r2SCAN run on Au4ScY3 [P4/mmm] finished: wavelength of the dip in reflectivity = 460 nm, reflectance at the local minimum of the reflection spectrum = 29 %
r2SCAN run on Au6Y5Ca [Cmmm] finished: wavelength of the dip in reflectivity = 450 nm, reflectance at the local minimum of the reflection spectrum = 28 %
r2SCAN run on Mg3Si2 [P4/mbm] finished: wavelength of the dip in reflectivity = 610 nm, reflectance at the local minimum of the reflection spectrum = 50 %
r2SCAN run on Al4Zn3Sr2Ge [P-4m2] finished: wavelength of the dip in reflectivity = 520 nm, reflectance at the local minimum of the reflection spectrum = 54 %
r2SCAN run on Sc6P2SeS3 [C2/m] finished: wavelength of the dip in reflectivity = 590 nm, reflectance at the local minimum of the reflection spectrum = 14 %
r2SCAN run on RhZnSr3O6 [R-3c] finished: wavelength of the dip in reflectivity = 670 nm, reflectance at the local minimum of the reflection spectrum = 11 %
r2SCAN run on ZnAuPdNi [F-43m] finished: wavelength of the dip in reflectivity = 630 nm, reflectance at the local minimum of the reflection spectrum = 51 %
r2SCAN run on PtNbTa2 [P42/mmc] finished: wavelength of the dip in reflectivity = 670 nm, reflectance at the local minimum of the reflection spectrum = 62 %
r2SCAN run on Nb2Te2S [P21/m] finished: wavelength of the dip in reflectivity = 750 nm, reflectance at the local minimum of the reflection spectrum = 35 %
r2SCAN run on Sc3NbRh4 [P4/mmm] finished: wavelength of the dip in reflectivity = 420 nm, reflectance at the local minimum of the reflection spectrum = 36 %
r2SCAN run on AlMn5Ti4 [P4/mmm] finished: wavelength of the dip in reflectivity = 540 nm, reflectance at the local minimum of the reflection spectrum = 44 %
r2SCAN run on Sc3MgHf2 [P4/mmm] finished: wavelength of the dip in reflectivity = 420 nm, reflectance at the local minimum of the reflection spectrum = 44 %
r2SCAN+rVV10 run on KHgAs [P63/mmc] finished: wavelength of the dip in reflectivity = 720 nm, reflectance at the local minimum of the reflection spectrum = 28 %
r2SCAN run on Zn4AuZr [P6/mmm] finished: wavelength of the dip in reflectivity = 440 nm, reflectance at the local minimum of the reflection spectrum = 39 %
r2SCAN run on PtPdSr2N2 [Pmmm] finished: wavelength of the dip in reflectivity = 460 nm, reflectance at the local minimum of the reflection spectrum = 24 %
r2SCAN run on Be4B [P4/nmm] finished: wavelength of the dip in reflectivity = 510 nm, reflectance at the local minimum of the reflection spectrum = 35 %